According to DFT-PBEsol, wz-Al0.75Sc0.25N with a cation-site B concentration of 8.33% ((0001) film at -2% biaxial strain, one quasi-random Al32Sc12B4N48 cell, single domain) (remark: not checked against measurements) has a piezoelectric stress coefficient e33 of 1.82 C/m2, a piezoelectric stress coefficient e31 of -0.62 C/m2, a piezoelectric stress coefficient e15 of -0.43 C/m2 and a substrate-clamped piezoelectric coefficient (e31,f) of -1.45 C/m2.
At the DFT (LDA) level, wz-AlN with a cation-site Sc concentration of 25% ((0001) film at +1% biaxial strain, one quasi-random Al36Sc12N48 cell, single domain) (remark: not checked against measurements) shows a piezoelectric stress coefficient e33 of 2.87 C/m2, a piezoelectric stress coefficient e31 of -0.77 C/m2, a piezoelectric stress coefficient e15 of -0.22 C/m2 and a substrate-clamped piezoelectric coefficient (e31,f) of -2.68 C/m2.
According to DFT-r2SCAN, wurtzite Al0.67Sc0.33N with 6.25% Mg on the cation sublattice compensated by V_N on 2.08% of N sites (stress-free, one quasi-random Al29Sc16Mg3N47 cell, single domain) (remark: not checked against measurements) has a piezoelectric stress coefficient e33 of 2.56 C/m2, a piezoelectric stress coefficient e31 of -0.64 C/m2, a piezoelectric stress coefficient e15 of -0.24 C/m2 and a substrate-clamped piezoelectric coefficient (e31,f) of -2.33 C/m2.
According to DFT-r2SCAN, wurtzite Ga0.75Sc0.25N with Al on 16.7% of the cation sites (stress-free, one quasi-random Ga28Sc12Al8N48 cell, single domain) (remark: not checked against measurements) has a piezoelectric stress coefficient e33 of 1.59 C/m2, a piezoelectric stress coefficient e31 of -0.53 C/m2, a piezoelectric stress coefficient e15 of -0.25 C/m2 and a substrate-clamped piezoelectric coefficient (e31,f) of -1.23 C/m2.
At the DFT-r2SCAN level, wurtzite AlN with In on 33.3% of the cation sites ((0001) film at 0% biaxial strain, one quasi-random Al32In16N48 cell, single domain) (remark: not checked against measurements) shows a piezoelectric stress coefficient e33 of 1.26 C/m2, a piezoelectric stress coefficient e31 of -0.57 C/m2, a piezoelectric stress coefficient e15 of -0.37 C/m2 and a substrate-clamped piezoelectric coefficient (e31,f) of -0.96 C/m2.
According to DFT-PBEsol, Ti-substituted Pca2₁ ZrO2, 6.25% of cation sites ((111) film at -3% biaxial strain, one quasi-random Zr30Ti2O64 cell, single domain, axis 1 the long one and 3 along the polarization as counted from fluorite) (remark: not checked against measurements) has a piezoelectric stress coefficient e33 of -2.59 C/m2, a piezoelectric stress coefficient e31 of -1.29 C/m2, a piezoelectric stress coefficient e32 of -2.35 C/m2, a piezoelectric stress coefficient e15 of -0.21 C/m2 and a piezoelectric stress coefficient e24 of 0.89 C/m2.
According to DFT (LDA), polar orthorhombic (Pca21) HfO2 with Sm on 18.8% of the cation sites and compensating vacancies on 4.69% of the O sites (stress-free, one quasi-random Hf26Sm6O61 cell, single domain, axis 1 the long one and 3 along the polarization as counted from fluorite) (remark: not checked against measurements; the polar phase is strongly distorted) has a piezoelectric stress coefficient e33 of -0.77 C/m2, a piezoelectric stress coefficient e31 of 0.04 C/m2, a piezoelectric stress coefficient e32 of -0.20 C/m2, a piezoelectric stress coefficient e15 of 0.22 C/m2 and a piezoelectric stress coefficient e24 of 0.59 C/m2.
According to DFT-PBEsol, wurtzite-type AlN with zinc substituted on 8.33% and titanium on 8.33% of the cation sites ((0001) film at 0% biaxial strain, one quasi-random Al40Zn4Ti4N48 cell, single domain) (remark: not checked against measurements) has a piezoelectric stress coefficient e33 of 1.83 C/m2, a piezoelectric stress coefficient e31 of -0.63 C/m2, a piezoelectric stress coefficient e15 of -0.29 C/m2 and a substrate-clamped piezoelectric coefficient (e31,f) of -1.33 C/m2.
At the DFT-HSE06 level, orthorhombic Pca2_1 ZrO2 with Gd and Ti on 6.25% and 3.12% of the cation sites and compensating V_O on 1.56% of the O sites (stress-free, one quasi-random Zr29Gd2TiO63 cell, single domain, axis 1 the long one and 3 along the polarization as counted from fluorite) (remark: not checked against measurements) shows a piezoelectric stress coefficient e33 of -1.82 C/m2, a piezoelectric stress coefficient e31 of -2.59 C/m2, a piezoelectric stress coefficient e32 of -2.26 C/m2, a piezoelectric stress coefficient e15 of -0.27 C/m2 and a piezoelectric stress coefficient e24 of 0.61 C/m2.
According to DFT (LDA), wz-GaN with a cation-site In concentration of 33.3% (stress-free, one quasi-random Ga32In16N48 cell, single domain) (remark: not checked against measurements) has a piezoelectric stress coefficient e33 of 0.98 C/m2, a piezoelectric stress coefficient e31 of -0.53 C/m2, a piezoelectric stress coefficient e15 of -0.37 C/m2 and a substrate-clamped piezoelectric coefficient (e31,f) of -0.83 C/m2.
According to DFT (LDA), polar orthorhombic (Pca21) HfO2 with Sc on 6.25% of the cation sites and compensating vacancies on 1.56% of the O sites ((001) film at +2% biaxial strain, one quasi-random Hf30Sc2O63 cell, single domain, axis 1 the long one and 3 along the polarization as counted from fluorite) (remark: not checked against measurements) has a piezoelectric stress coefficient e33 of -1.87 C/m2, a piezoelectric stress coefficient e31 of -2.03 C/m2, a piezoelectric stress coefficient e32 of -1.48 C/m2, a piezoelectric stress coefficient e15 of -0.39 C/m2 and a piezoelectric stress coefficient e24 of 0.52 C/m2.
According to DFT (LDA), polar orthorhombic (Pca21) Hf0.5Zr0.5O2 with Mg on 6.25% of the cation sites and compensating vacancies on 3.12% of the O sites ((111) film at +2% biaxial strain, one quasi-random Hf15Zr15Mg2O62 cell, single domain, axis 1 the long one and 3 along the polarization as counted from fluorite) (remark: not checked against measurements) has a piezoelectric stress coefficient e33 of -0.64 C/m2, a piezoelectric stress coefficient e31 of -0.25 C/m2, a piezoelectric stress coefficient e32 of -1.08 C/m2, a piezoelectric stress coefficient e15 of 0.14 C/m2 and a piezoelectric stress coefficient e24 of 0.83 C/m2.
At the DFT-PBEsol level, polar orthorhombic (Pca21) ZrO2 with Lu on 18.8% of the cation sites and compensating vacancies on 4.69% of the O sites (stress-free, one quasi-random Zr26Lu6O61 cell, single domain, axis 1 the long one and 3 along the polarization as counted from fluorite) (remark: not checked against measurements; the polar phase is strongly distorted; functionals disagree widely) shows a piezoelectric stress coefficient e33 of 0.31 C/m2.
At the DFT-HSE06 level, wurtzite GaN with Sr on 25% of the cation sites and Ge on 25% of the cation sites (stress-free, one quasi-random Ga24Sr12Ge12N48 cell, single domain) (remark: not checked against measurements) shows a piezoelectric stress coefficient e33 of 0.82 C/m2, a piezoelectric stress coefficient e31 of -0.07 C/m2, a piezoelectric stress coefficient e15 of -0.10 C/m2 and a substrate-clamped piezoelectric coefficient (e31,f) of -0.35 C/m2.
According to DFT (LDA), polar orthorhombic (Pca21) ZrO2 with Pr on 6.25% of the cation sites and compensating vacancies on 1.56% of the O sites (stress-free, one quasi-random Zr30Pr2O63 cell, single domain, axis 1 the long one and 3 along the polarization as counted from fluorite) (remark: not checked against measurements) has a piezoelectric stress coefficient e33 of -1.88 C/m2, a piezoelectric stress coefficient e31 of -1.02 C/m2, a piezoelectric stress coefficient e32 of -1.74 C/m2, a piezoelectric stress coefficient e15 of -0.15 C/m2 and a piezoelectric stress coefficient e24 of 0.76 C/m2.
According to r²SCAN+rVV10, wz-AlN with a cation-site La concentration of 8.33% ((0001) film at 0% biaxial strain, one quasi-random Al44La4N48 cell, single domain) (remark: not checked against measurements) has a piezoelectric stress coefficient e33 of 1.50 C/m2, a piezoelectric stress coefficient e31 of -0.59 C/m2, a piezoelectric stress coefficient e15 of -0.44 C/m2 and a substrate-clamped piezoelectric coefficient (e31,f) of -1.07 C/m2.